Simulation summary

Al5C3N (R-3m), spin-restricted | r2SCAN | E_form: -0.46 eV per atom
lanthanum manganese iron oxide La2MnFeO6 (R-3) | PBE | E_form: -2.51 eV per atom
scandium aluminum germanide ScAlGe (Cmcm) | r2SCAN | E_form: -0.64 eV per atom
MnS3 (Pnnm) | PBE | E_form: -0.35 eV per atom